Calculated properties

Compound	Case	Functional	Remark	Isotropic hyperfine parameter a for zirconium-91 [MHz]
monoclinic zirconia	Sr–vacancy complex (Sr<sub>Zr</sub>–V<sub>O</sub>), charge -1, spin 1/2, on the O site with 3 Zr at a mean 2.09 Å, about C1 symmetry, nucleus: Zr with 6 O at 2.00 to 2.28 Å, 3.59 Å from the atom with the most spin	r2SCAN on HSE06 geometries	hardly checked against measurements for such a metal; much of the isotropic part may be the PAW potential's error; the isotropic part is numerically unsure by about 3 MHz; the orbital term is left out, and may be large; the isotropic part lacks core polarization; in a test radical the isotropic part was over 25% off the all-electron value	-65.3